Simulation summary

GGA-PBEsol predicts that SrPt2Hg3 [P6/mmm] ([0001]–[11-20] shear strain: +2.25%) has a density of states within about 0.2 eV of the Fermi level of 0.408 states/eV per atom, an energy relative to the unstrained cell of 1.313 meV/atom and a shear stress of 0.841 GPa.
MS-B86bl gives Ni5Al [Cmmm] (-4.5% uniaxial strain along [001]) a density of states within about 0.2 eV of the Fermi level of 0.737 states/eV per atom, a spin polarisation near the Fermi level of -45.21 % and a largest spin moment on one atom of 0.465 μB.
TASK gives Pt3Ir3GeSi2 [P-62m] a density of states within about 0.2 eV of the Fermi level of 0.579 states/eV per atom.
DFT-LDA predicts that YLaRu2Sn2 [P4mm] has a density of states within about 0.2 eV of the Fermi level of 0.753 states/eV per atom.
optB88-vdW predicts that HfSnSe3Te [P3m1] has a density of states within about 0.2 eV of the Fermi level of 0.116 states/eV per atom, a shear modulus (Hill average) of 17.53 GPa, a Young's modulus (Hill average) of 44.36 GPa, an elastic constant C11 of 93.94 GPa, an elastic constant C12 of 26.16 GPa and an elastic constant C13 of 12.72 GPa.
optB86b-vdW predicts that La2TaNb3Ru4 [C222] has a density of states within about 0.2 eV of the Fermi level of 0.807 states/eV per atom.
HSE predicts that Ta3Nb5Au2 [Amm2] (8 GPa) has a density of states within about 0.2 eV of the Fermi level of 0.668 states/eV per atom.
HSE gives Co2HfSi2 [I4/mmm] (-3% (100) biaxial strain) a density of states within about 0.2 eV of the Fermi level of 0.283 states/eV per atom, an energy relative to the unstrained cell of 30.76 meV/atom and a mean in-plane stress, positive in tension of -13.61 GPa.